DFT-PBE predicts that monoclinic CdCo$_{2}$O$_{3}$ (space group Cm, monoclinic) has an average Co-site bond length (4 nearest neighbors) of 1.993 Å.